First-principles data

HISS gives the (100) facet of Al₅Ni₃Ru₂ (space group Cmmm) (8.1 Å slab) a work function of 4.8 eV.
MACE-MPA-0 (machine-learned potential) gives the (100) facet of SnGe₂ (space group I4̄m2) (hydrogen-terminated film, 4.2 Å thick) a surface energy relative to the bulk and H2 molecules of 0.321 J/m².
HISS gives the (100) facet of SrAs (space group Immm) (13.7 Å slab) an electron affinity of 2.5 eV.
r2SCAN meta-GGA predicts that the (100) facet of Fe₄YGe₂ (space group P4₂/mnm) (3.6 Å slab) (remark: doubtful: it includes the strain energy of another functional's geometry) has a surface energy of 1.7 J/m2.
DFT (PBEsol) predicts that ZnCu₂SiSe₃Te (space group Cm) has a theoretical widest gap near the Fermi level of 0.281 eV and a theoretical gap between filled and empty levels of 0.281 eV.
DFT (PBEsol) gives Ni₃Ge (space group Pmmn) a density of states within about 0.2 eV of the Fermi level of 0.649 states/eV per atom.
r2SCAN meta-GGA gives the (100) facet of Ga₃ZnCa (space group I4mm) (6.2 Å slab) a work function of 4.0 eV.
HSE06 hybrid DFT gives a neutral In-on-Sc antisite (site 3 of 3) in Sc3InGa2N6 (space group Amm2) (24-atom cell, from the pure elements) (remark: doubtful: it includes the strain energy of another functional's geometry) a formation energy of 4.7 eV.
HSE06 hybrid DFT predicts that neutral antisite Bi on the Ca sublattice (BiCa) in BiCuCa (space group P31m) (27-atom supercell, referenced to the pure elements) (remark: doubtful: it includes the strain energy of another functional's geometry) has a formation energy of 3.3 eV.
MACE-MPA-0 (machine-learned potential) gives the (010) facet of Sn₅S₆ (space group C2/m) (16.9 Å slab) a surface energy of 0.4 J/m2.
HSE06 hybrid DFT gives BiCu₂Sr₂Sb (space group C2/m) a volume of 27 Å³/atom.
SevenNet-l3i5 (machine-learned potential) gives CuAuPt₄Co₂ (space group P4mm) a shear modulus (Hill average) of 56.35 GPa, a Young's modulus (Hill average) of 152.8 GPa, an elastic constant C11 of 307.8 GPa, an elastic constant C12 of 100.0 GPa, an elastic constant C13 of 149.9 GPa and an elastic constant C33 of 195.9 GPa.
rev-vdW-DF2 gives IrCo2Al4 (space group R-3m) (remark: doubtful: it includes the strain energy of another functional's geometry) a formation energy of -0.6 eV/atom.
HISS gives the (010) surface of Cs2SrZn2S4 (space group C2/m) (8.1 Å film) a theoretical band gap of 2.9 eV.
r²SCAN+rVV10 predicts that PtSnO₄ (space group I4₁md) has a formation energy of -1.3 eV/atom.
mBEEF predicts that a substitutional Ca impurity at the La site (Ca_La) in tetragonal VLaO₄ (space group I4₁/amd) (1/6 substitution) has a net spin moment of the cell of 1 μB and a largest spin moment on one atom of 0.065 μB.
SevenNet-l3i5 (machine-learned potential) predicts that Ag₃RbK₂O₆ (space group P2/m) has a bulk modulus of 39 GPa.
MACE-MPA-0 (machine-learned potential) gives the (100) facet of Al₃PAs₂ (space group I4̄m2) (7.9 Å slab) a surface energy of 0.7 J/m2.
HSE06 hybrid DFT gives the (101̄1) facet of Mo₄W₈V (space group R3̄m) (3.8 Å slab) a density of states within about 0.2 eV of the Fermi level of 0.788 states/eV per atom.
r²SCAN+SOC gives Zr2Cu2GeSiP2 (space group P-4m2) a density of states within about 0.4 eV of the Fermi level of 0.148 states/eV per atom.
r²SCAN50 predicts that a neutral S vacancy (VS) (site 3 of 6) in YNaP₂S₆ (space group P1̄) (supercell size: 40 atoms) has a theoretical widest gap near the Fermi level of 5.973 eV and a theoretical gap between filled and empty levels of 5.973 eV.
DFT (PBEsol) gives the (110) facet of CoIr₂Ru (space group P4/mmm) (3.8 Å slab) a surface energy of 3.3 J/m2.
DFT (PBEsol) gives Pt₃S₄ (space group Pm3̄n) a volume of 19 Å³/atom.
HISS gives the (101̄0) facet of SnPt₂Y (space group P6₃/mmc) (3.9 Å slab) a work function of 3.9 eV.